DFT results

SnDyLi [P63mc, #186] by DFT-r2SCAN -> intraband plasma frequency 1.79 eV, Fermi velocity vF (rms) 3.93 ×10⁵ m/s, resistivity–mean free path product (ρλ) 64.6 ×10⁻¹⁶ Ω m², lowest plasma frequency ωp 1.61 eV, largest principal plasma frequency 1.88 eV, resistivity–mean free path product along the best axis 61.4 ×10⁻¹⁶ Ω m²
Mg16ZnAl12 [Cm] by DFT-r2SCAN -> intraband plasma frequency 4.26 eV, Fermi velocity vF (rms) 6.55 ×10⁵ m/s, resistivity–mean free path product (ρλ) 19.4 ×10⁻¹⁶ Ω m², lowest plasma frequency ωp 4.16 eV, largest principal plasma frequency 4.34 eV, resistivity–mean free path product along the best axis 18.9 ×10⁻¹⁶ Ω m²
Rh2PdTe2 [Ibam, #72] by DFT-r2SCAN -> intraband plasma frequency 2.97 eV, Fermi velocity vF (rms) 4.73 ×10⁵ m/s, resistivity–mean free path product (ρλ) 28.2 ×10⁻¹⁶ Ω m², lowest plasma frequency ωp 2.61 eV, largest principal plasma frequency 3.29 eV, resistivity–mean free path product along the best axis 22.0 ×10⁻¹⁶ Ω m²
Ti5Si [R32, #155] by DFT-r2SCAN -> intraband plasma frequency 2.60 eV, Fermi velocity vF (rms) 2.42 ×10⁵ m/s, resistivity–mean free path product (ρλ) 18.6 ×10⁻¹⁶ Ω m², lowest plasma frequency ωp 2.19 eV, largest principal plasma frequency 2.78 eV, resistivity–mean free path product along the best axis 16.7 ×10⁻¹⁶ Ω m²
La2Ir3CuGa4 [P-4m2] by DFT-r2SCAN -> intraband plasma frequency 4.02 eV, Fermi velocity vF (rms) 4.21 ×10⁵ m/s, resistivity–mean free path product (ρλ) 13.4 ×10⁻¹⁶ Ω m², lowest plasma frequency ωp 2.58 eV, largest principal plasma frequency 4.57 eV, resistivity–mean free path product along the best axis 10.4 ×10⁻¹⁶ Ω m²
Ga8Pd2Ni3 [Cmmm, #65] by DFT-r2SCAN -> intraband plasma frequency 5.77 eV, Fermi velocity vF (rms) 7.17 ×10⁵ m/s, resistivity–mean free path product (ρλ) 11.6 ×10⁻¹⁶ Ω m², lowest plasma frequency ωp 5.33 eV, largest principal plasma frequency 6.08 eV, resistivity–mean free path product along the best axis 10.0 ×10⁻¹⁶ Ω m²
BaPd2Ga3 [Cmcm] by DFT-r2SCAN -> intraband plasma frequency 3.50 eV, Fermi velocity vF (rms) 4.60 ×10⁵ m/s, resistivity–mean free path product (ρλ) 20.0 ×10⁻¹⁶ Ω m², lowest plasma frequency ωp 3.39 eV, largest principal plasma frequency 3.59 eV, resistivity–mean free path product along the best axis 15.5 ×10⁻¹⁶ Ω m²
Zn6Cu5Ni [Cmmm, #65] by DFT-r2SCAN -> intraband plasma frequency 8.06 eV, Fermi velocity vF (rms) 10.5 ×10⁵ m/s, resistivity–mean free path product (ρλ) 8.13 ×10⁻¹⁶ Ω m², lowest plasma frequency ωp 7.84 eV, largest principal plasma frequency 8.22 eV, resistivity–mean free path product along the best axis 7.88 ×10⁻¹⁶ Ω m²